Calculated properties

According to r2SCAN, Pd₃ZrSr₂As₄ [P-4m2] has a bare conduction-electron plasma energy Ep of 3.48 eV, a minimum Drude plasma frequency over polarization directions of 0.63 eV, a lowest plasmon energy of 13.38 eV, a solar absorptance of an opaque sample of 55 %, a daylight transmission at 10 nm thickness of 37 % and a hyperbolic bandwidth of 0.20 eV.